Computed values

| formula | symmetry | system | theory | calculated band gap [eV] |
|---|---|---|---|---|
| Rb12IClBr10 | C2/m | at 4.5 GPa | HSE06@PBE | 5.4 |
| Mg3AsH3 | Pm-3m | using the Mg3PH3 cell parameters | LDA | 2.0 |